Within DFT (PBEsol), CoGa2Al6 [P-62m, No. 189] (remark: without LO-TO splitting) is found to have a highest-frequency Γ mode without LO–TO splitting of 326 1/cm. The (10-10) facet of CaZnGe [P-62m, No. 189] (11.9 Å film) was studied in DFT (r2SCAN), where its work function Φ equals 2.7 eV. Within DFT (PBEsol), Li(Ge) in Fe13Ge3 [Pm-3m, No. 221] (1 in 6) is found to have an average DOS within approximately ±0.4 eV of the Fermi level of 0.986 states/eV per atom, an electron spin polarization in an energy window around EF of -7.08 %, a net μ_spin per cell of 51.85 μ_B and a maximum atom-resolved spin moment of 2.440 μ_B. Ca2TeF2 [Fmmm, No. 69] was studied in DFT (PBEsol) (remark: doubtful: it relaxed to a cell whose proportions differ from the given one's by over 8%), where its K0 equals 59 GPa. UBiTe [P4/nmm, No. 129] was studied in PET-OMat-S (machine-learned potential), where its average volume per atom equals 30 Å³ per atom. LaYLu4N6 [C2, No. 5] was studied in PET-MAD-S 1.6 (machine-learned potential), where its E_f equals -2.0 eV atom⁻¹. Within MACE-MPA-0 (machine-learned potential), the (110) facet of MgPd2Cu [Fm-3m, No. 225] (6.4 Å film) is found to have a surface formation energy of 1.2 J/m². Within WC, Ca3Sn2PbHg3O6Cl6 [Cm, No. 8] is found to have a hole effective mass mh* harmonically averaged over directions of 1.255 m0. Within r2SCAN+SOC, the (010) facet of CrIr5 [Cmmm, No. 65] (5.7 Å film) is found to have a net spin moment of 0.2 Bohr magnetons per atom. Within HSEsol, the (11-20) facet of Hf2CSn [R3m, No. 160] (9.9 Å film) is found to have a work function Φ of 3.6 eV. Measurements on CdS (P63mc) find an ionisation energy of 7.21 eV. The (101) facet of CdS [P4_2/mnm, No. 136] (10.7 Å film) was studied in optB88-vdW, where its ionization energy equals 6.1 eV. Within HSE03+SOC, the (10-10) facet of KRhTe2 [P-3m1, No. 164] (10.6 Å film) is found to have a CBM depth below vacuum of 3.8 eV.